Calculated properties

With rMS-RPBEl, we obtain for a (110) slab of tetragonal C1 Ge2 in I41/amd (slab thickness = 7.4 Å) (remark: doubtful: it includes the strain energy of another functional's geometry) a surface energy σ of 1.29 J/m2.
Calculations on a (10-10) slab of hexagonal Fe1 Sc6 Se2 in P-62m (slab thickness = 6.3 Å) with HSE (remark: doubtful: it includes the strain energy of another functional's geometry) yield a surface energy σ of 0.64 J/m2.
Calculations on a (110) slab of tetragonal Au1 Ge1 P2 in I-42d (slab thickness = 7.8 Å) with r²SCAN yield a surface energy σ of 0.58 J/m2.
With HSE, we obtain for a (11-20) slab of hexagonal Al1 C2 Ge1 Nb4 in P-6m2 (slab thickness = 6.3 Å) (remark: doubtful: it includes the strain energy of another functional's geometry) a surface energy σ of 2.58 J/m2.
With MACE-MPA-0 (machine-learned potential), we obtain for the (001) surface of Ba2HfO4 in I4/mmm (13.3 Å film) a surface energy σ of 0.52 J/m2.
With MEAM (force field), we obtain for the (10-11) surface of CoCu6 in R-3m (10.8 Å film) a surface energy σ of 1.44 J/m2.
With GGA-PBEsol, we obtain for a (110) slab of orthorhombic O1 Pd1 Sc3 in Cmcm (slab thickness = 6.4 Å) a surface energy σ of 1.45 J/m2.
Calculations on a (11-20) slab of rhombohedral Au1 Ba1 Mg1 Zn1 in R3m (slab thickness = 7.0 Å) with r2SCAN+SOC yield a surface energy σ of 0.70 J/m2.
Calculations on a (101) slab of tetragonal Hf1 Si3 Ta4 in I4/mcm (slab thickness = 4.5 Å) with optB88-vdW (remark: doubtful: it includes the strain energy of another functional's geometry) yield a surface energy σ of 2.17 J/m2.
Calculations on a (100) slab of tetragonal Ag1 F1 Pb1 Se1 in P4/nmm (slab thickness = 8.2 Å) with r²SCAN yield a surface energy σ of 0.41 J/m2.
Calculations on the (110) surface of Heusler HfPd2Al in Fm-3m (4.5 Å film) with r²SCAN yield a surface energy σ of 1.60 J/m2.
With PET-OMat-S (machine-learned potential), we obtain for a (11-20) slab of rhombohedral Co1 Ni1 Si2 V2 in R-3m (slab thickness = 5.7 Å) a surface energy σ of 1.91 J/m2.
With optB88-vdW, we obtain for the (110) surface of GaInAs2 in Pmc21 (10.7 Å film) (remark: doubtful: it includes the strain energy of another functional's geometry) a surface energy σ of 0.55 J/m2.
With LDA, we obtain for a (11-20) slab of hexagonal Au1 In1 Zr1 in P63mc (slab thickness = 4.6 Å) (remark: doubtful: it includes the strain energy of another functional's geometry) a surface energy σ of 1.55 J/m2.
With r2SCAN+D3(BJ), we obtain for the (100) surface of Ba2Mg6In in C2/m (21.2 Å film) a surface energy σ of 0.59 J/m2.
With GGA-PBEsol, we obtain for a (110) slab of orthorhombic Cd2 O1 S1 in Cmc21 (slab thickness = 3.5 Å) a surface energy σ of 0.36 J/m2.